{"compound": "Ta2Pt2SiGe", "space_group": "No. 31", "method": "HISS+SOC", "remark": "doubtful: it includes the strain energy of another functional's geometry", "energy of mixing ΔE_mix (reference states: TaPtSi and TaPtGe, both in space group Pnma) [meV atom⁻¹]": 2.395}